Calculated properties

Calculations on rhombohedral Nb3Fe3Al2 in R-3m with DFT-r2SCAN yield an average volume per atom of 14.6 Å3/atom.
With DFT-HSE06, we obtain for KNaB2Te2O10 in Pna21 a computed bandgap energy of 4.32 eV.
Calculations on trigonal Li2GaC3 in P-3m1 with r²SCAN+rVV10 yield a shear modulus G of 56 GPa and an elastic modulus (E) of 137 GPa.
With DFT-HSE06, we obtain for beta-MnS a computed bandgap energy of 3.36 eV.
With DFT-r2SCAN, we obtain for hexagonal ScZrCu2As3 in P63mc an average volume per atom of 18.3 Å3/atom.
Calculations on monoclinic LiMg2CdAlS5 in C2 with DFT-HSE06 yield a computed bandgap energy of 4.17 eV.
Calculations on CsIn4Sb5 in Pm with r²SCAN+rVV10 yield a shear modulus G of 13 GPa and an elastic modulus (E) of 34 GPa.
Calculations on Nb4Al4Si4C11 in R-3m with DFT-r2SCAN yield an enthalpy of formation of -0.34 eV atom⁻¹.